Simulation summary

Crystal	Space group	System	Method	Remark	Result
interstitial F in the subsurface of Si-terminated ZrSi2(021)	-	axes c < a < b, the most weakly bound atom of an adsorbed layer of 4.9 F atoms/nm² (3 per cell), with the others left on the surface, most stable site 2.58 to 5.16 Å deep	rev-vdW-DF2	-	vibrational frequency of F in the fixed host (lowest of three modes) 182 cm⁻¹; vibrational frequency of F in the fixed host (middle of three modes) 302 cm⁻¹; vibrational frequency of F in the fixed host (highest of three modes) 491 cm⁻¹
an extra Ir atom in amorphous Ta2O5	-	charge 0, mean over cells' lowest sites	r2SCAN meta-GGA	not checked against measurements; a learned potential made the glass	solution energy (against bulk Ir) 3.45 eV; solution energy (against a free Ir atom) -3.65 eV
RuSi	Pm-3m, #221	Sb_{i} migration	r2SCAN meta-GGA	not checked against measurements	migration barrier (in all three dimensions) 2.54 eV; solution energy at the highest saddle (against bulk Sb) 11.90 eV
baddeleyite (ZrO2)	-	point defect Se_{O}, O sublattice position coordinated by 4 Zr atoms, mean separation 2.21 Å, total spin magnetization 0 μB (charge state +6), 1 μB (charge state +5), metastable state of the +6 defect	HISS	it has rearranged away from the named sites; one charge is never the lowest (negative U); an unsure charge correction; one vibration describes it poorly; such values missed their lab check	Huang Rhys factor (charge +6, from the geometry of charge +5) 85; effective phonon energy (charge +6, along the +6/+5 configuration coordinate) 26 meV; Huang Rhys factor (charge +5, from the geometry of charge +6) 150; effective phonon energy (charge +5, along the +6/+5 configuration coordinate) 21 meV
a-InGaO (In:Ga = 2:1)	-	O atom (bonded to 2 In and 1 Ga; 2.48 Å from the defect) at an O vacancy holding two H (charge +2; as one H on metal and a hydroxyl; the missing O was bonded to 4 In; nearest metals In at 2.1 Å, In at 2.2 Å, In at 2.5 Å, In at 2.6 Å and Ga at 3.6 Å)	r2SCAN meta-GGA	not checked against measurements; a learned potential made the glass; without the cell's charged background, about 0.2 eV higher per unit of positive charge; with the core hole its sign may differ	initial-state O 1s binding-energy shift (relative to its element's mean in the defect-free film) -0.17 eV; initial-state O 1s binding-energy shift (relative to the same atom without the defect) 0.09 eV
zinc-blende AlAs	F-43m	interstitial Sn, in the lowest form on its migration path	HSE06 hybrid DFT	a rival form or path lies close; not checked against measurements	isotropic principal value of the elastic dipole (positive if it expands the crystal) (charge +2, Fermi level at the valence band top) 12.3 eV
AlSc	Pm-3m, #221	vanadium diffusion via vacancies, substituting for Al, as a complex with a vacant Al site	r2SCAN meta-GGA	this method missed its lab check; the whole cell distorts, so it may depend on the cell's size; an upper bound	activation energy of diffusion at a fixed vacancy concentration 2.98 eV
Si(100)-(2×1) with one Si–OH and one Si–H on every dimer (same-side OH ordering along the row)	-	reaction O-H* + O-Ti(NMe2)3* → (O)2Ti(NMe2)2* + HNMe2 (later ligand exchange; following O-H* + Ti(NMe2)4 → O-Ti(NMe2)3* + HNMe2; the grafted Ti is bonded to one O of the surface), 1.18 nm² supercell	RPBE//r2SCAN+rVV10	r2SCAN+rVV10 missed its lab check on barriers; may be largely strain; the saddle covers only part of the step	activation barrier 0.24 eV; reverse barrier (from the adsorbed products) 0.42 eV; overall barrier (largest rise from any state to a later one, desorption included) 0.24 eV